Calculated properties

Within r²SCAN, cubic Al1 In1 Sc1 Y1 [F-43m] is found to have a unscreened plasma energy of free electrons of 3.45 eV, a lowest plasmon of 13.27 eV, a plasmonic quality −ε1/ε2 at 633 nm of 0.04, a sunlight absorbed by an opaque piece of 42 %, a daylight through a 10 nm film of 19 % and a mean interband ε2 from 800 to 2500 nm of 28.